According to optB88-vdW//r2SCAN+rVV10, the reaction OH* + iPrOH → OiPr* + H2O (iPrOH = isopropanol) on amorphous SiO2 with 4.1 OH per nm² (1.45 nm² cell) (remark: r2SCAN+rVV10 missed its lab check on barriers; one patch of a glass that a learned potential made; the slab has a lower form) has an activation barrier from the adsorbed state of 1.55 eV and a TS energy relative to separated reactants of 0.32 eV.
According to ωB97M-V//r2SCAN+rVV10, the reaction O-H* + O-AlCl2* → (O)2AlCl* + HCl (later ligand exchange; following O-H* + AlCl3 → O-AlCl2* + HCl; the grafted Al is bonded to one O and one OH of the surface) on Si(100)-(2×1), with one OH and one H on each dimer, and every OH on the same side of the row (1.18 nm² cell) (remark: r2SCAN+rVV10 missed its lab check on barriers) has an activation energy Ea of 1.13 eV, an Eb,rev referenced to the adsorbed products of 0.07 eV and an Ea,overall incl. desorption (largest energy increase from any state to a later one) of 1.58 eV.